Computed values

1. polar orthorhombic Hf0.5Zr0.5O2 with Ce substituting for 9.38% of the cations, zero external stress, random alloy modelled by one Zr15Hf14Ce3O64 SQS: HSE06 hybrid DFT (remark: not checked against measurements) Hill bulk modulus 210 GPa, Hill shear modulus 105 GPa
2. polar orthorhombic (space group No. 29) Hf0.5Zr0.5O2 co-substituted with Gd (12.5% of cation sites) and Ge (6.25% of cation sites) plus compensating O-site vacancies (3.12% of O sites), zero external stress, random alloy modelled by one Hf13Zr13Gd4Ge2O62 SQS: DFT-LDA (remark: not checked against measurements) Hill bulk modulus 203 GPa, Hill shear modulus 79 GPa